Calculated properties

compound	symmetry	system	method	remark	result
ZrOTe	P4/nmm	self-trapped hole	r2SCAN+rVV10	no self-trapped carrier was found	trapping energy 0.00 eV
Zn3Te2Se	Cc	self-trapped hole (STH)	r2SCAN+rVV10	no self-trapped carrier was found	trapping energy 0.00 eV
CaAgScS3	P21/m	self-trapped hole (STH)	r2SCAN	no self-trapped carrier was found	trapping energy 0.00 eV
C12H16CaK2N12O16	C2/m	electron self-trapping	r2SCAN+rVV10	-	trapping energy 0.90 eV; level below conduction band 3.22 eV; distortion energy 2.32 eV
SrTeO4	Pbcn	self-trapped electron	r2SCAN	-	trapping energy 0.63 eV; level below conduction band 2.26 eV; distortion energy 1.63 eV; hopping barrier 0.42 eV
Mg2Sn2As3P	C2	self-trapped hole	r2SCAN+rVV10	no self-trapped carrier was found	trapping energy 0.00 eV
keutschite (AgCu2AsS4)	-	electron self-trapping	r2SCAN	no self-trapped carrier was found	trapping energy 0.00 eV
Cd2Si2AsP3	C2	electron self-trapping	r2SCAN	no self-trapped carrier was found	trapping energy 0.00 eV